Simulation summary

transition-state theory on ωB97M-V//r2SCAN+rVV10 run on methyl-functionalized amorphous SiO₂ (model of SiOCH) with 2.8 Si-CH₃/nm² and 1.4 OH/nm², reaction O-[C3H9Si]* + Ru(EtCp)2 → O-Ru(EtCp)* + [C3H9Si]EtCp (Ru(EtCp)2 = bis(ethylcyclopentadienyl)ruthenium) at a full inhibitor layer of hexamethyldisilazane (bound by SiMe3(NHSiMe3) + H* → SiC3H9* + SiC3H11N; 0.7 per nm²), 10 Pa gas pressure, 1.45 nm² cell (remark: not checked against measurements; from a constrained structure, not a true saddle; one patch of a glass that a learned potential made; the final products' energy is unknown; the slab may have a lower form; with estimated vibrations) finished: log10(net TOF / s⁻¹) at 150 °C, without competing reactions = -44.6, log10(net TOF / s⁻¹) at 250 °C, without competing reactions = -36.3, log10(net TOF / s⁻¹) at 350 °C, without competing reactions = -30.6